SrZnAs₂O₇ (#14)
functional: r2SCAN meta-GGA
Sr-projected mean phonon frequency: 126 cm⁻¹
Zn-projected mean phonon frequency: 176 cm⁻¹
As-projected mean phonon frequency: 328 cm⁻¹
O-projected mean phonon frequency: 461 cm⁻¹

KFeH₄P₄O₁₄ (#2)
functional: r2SCAN+U+rVV10
K-projected mean phonon frequency: 124 cm⁻¹
Fe-projected mean phonon frequency: 258 cm⁻¹
H-projected mean phonon frequency: 1552 cm⁻¹
P-projected mean phonon frequency: 637 cm⁻¹
O-projected mean phonon frequency: 523 cm⁻¹

rhombohedral Al4C3 (R-3m)
functional: r2SCAN meta-GGA
Al-projected mean phonon frequency: 366 cm⁻¹
C-projected mean phonon frequency: 623 cm⁻¹

ordered ZnGe₀.₅Si₀.₅P₂ (#82)
functional: r2SCAN meta-GGA
Zn-projected mean phonon frequency: 156 cm⁻¹
Ge-projected mean phonon frequency: 199 cm⁻¹
Si-projected mean phonon frequency: 357 cm⁻¹
P-projected mean phonon frequency: 317 cm⁻¹

HoMoO₄Cl (#12)
functional: r2SCAN meta-GGA
Ho-projected mean phonon frequency: 125 cm⁻¹
Mo-projected mean phonon frequency: 306 cm⁻¹
O-projected mean phonon frequency: 434 cm⁻¹
Cl-projected mean phonon frequency: 168 cm⁻¹

SrYAgTe₃ (#11)
functional: r2SCAN+rVV10
Ag-projected mean phonon frequency: 81 cm⁻¹
Sr-projected mean phonon frequency: 97 cm⁻¹
Y-projected mean phonon frequency: 130 cm⁻¹
Te-projected mean phonon frequency: 99 cm⁻¹

Sc₂AlVO₆ (#146)
functional: r2SCAN+U
Sc-projected mean phonon frequency: 279 cm⁻¹
Al-projected mean phonon frequency: 393 cm⁻¹
V-projected mean phonon frequency: 303 cm⁻¹
O-projected mean phonon frequency: 449 cm⁻¹

zincospiroffite (Zn₂Te₃O₈)
functional: r2SCAN meta-GGA
Zn-projected mean phonon frequency: 171 cm⁻¹
Te-projected mean phonon frequency: 182 cm⁻¹
O-projected mean phonon frequency: 425 cm⁻¹